Computed values

DD-PBE0 on HSE06 geometries predicts that Ba on Hf's site next to N on O's site in monoclinic HfO2 [P21/c] (charge +2, spin 1/2, on the O site with 3 Hf at a mean 2.08 Å, about C1 symmetry, nucleus: Ba with 9 O at 2.32 to 3.16 Å and 1 N at 2.85 Å, part of the defect, 2.85 Å from the atom with the most spin) (remark: the isotropic part lacks core polarization) has an isotropic ¹³⁷Ba hyperfine coupling a of 16.1 MHz and an anisotropic ¹³⁷Ba hyperfine parameter b (A∥ = a + 2b) of 2.38 MHz.